Simulation summary

| Formula | Case | Functional | Remark | Transition-state energy (relative to the separated reactants) [eV] | Activation barrier (from the adsorbed state) [eV] | Shift of the transition-state energy by the inhibitor (inhibited less uninhibited surface, each at its best site) [eV] | Reaction energy (from the separated reactants to the adsorbed products) [eV] | Reaction energy (from the separated reactants to the separated products) [eV] |
|---|---|---|---|---|---|---|---|---|
| a-HfO2 with an OH site density of 6.7 sites/nm² | reaction O-H* + GaMe3 → O-GaMe2* + CH4 (GaMe3 = trimethylgallium) at a full inhibitor layer of aniline (bound by aniline + OH* → C6H6N* + H2O; 4.2 per nm²), 1.19 nm² cell | HSE06-D3(BJ)//r2SCAN+rVV10 | not checked against measurements; one patch of a glass that a learned potential made | 0.83 | 1.41 | 1.42 | -1.15 | -1.00 |